Calculated properties

antimony telluride, nanosheet; HSE06; electron affinity 4.26 eV
Sc3Pd2NiSn3 (space group P-62m), neutral Sc vacancy, 27-atom cell; HISS; DOS near E_F (about ±0.4 eV) 0.310 states/eV per atom